Simulation summary

When monoclinic Y2ZnRuO6 (#11) is calculated with HSE06, the calculated band gap is 1.68 eV.
When Fr2RaSrBi2 (P-4m2) is calculated with r²SCAN+rVV10, the formation energy is -0.80 eV per atom.
We ran r²SCAN+rVV10 on LaMg2MnGaP4 (P21/c) and found that its volume is 22.9 Å³ per atom.
When Mg2Sn3O8 (P63mc) is calculated with an optimally tuned hybrid with spin-orbit coupling, the calculated band gap is 4.94 eV.
When tetragonal Cu2MoO5 (#88) (transition: Néel) is calculated with HSE06 fit to orders, the Curie-Weiss temperature by the fit to orders in HSE06 is 5 K.
We ran r2SCAN on monoclinic BeCN2 (#9) and found that its formation energy is -0.54 eV per atom.
We ran r²SCAN+rVV10 on triclinic MoSbS4 (#2) and found that its calculated least direct gap is 0.48 eV.
When rhombohedral Ga5Ge2Bi (#166) is calculated with r2SCAN, the net magnetic moment is 0.00 μB per atom.